Calculated properties

Calculations on ordered W0.75Mo0.25S2 [Imm2] (-3% (010) biaxial strain) with LDA yield a hole effective mass (harmonic mean over directions) of 0.858 m_e.